First-principles data

crystal  method  remark  high-frequency relative permittivity (ε_∞)  static dielectric constant (electronic + ionic)
melt-quenched amorphous HfO2-PbO-SiO2 (25 mol% PbO and 10 mol% SiO2, balance HfO2)  r2SCAN+rVV10  a learned potential made the glass  4.27  18.4
amorphous Ge24Se76  r2SCAN+rVV10  a learned potential made the glass  6.27  8.00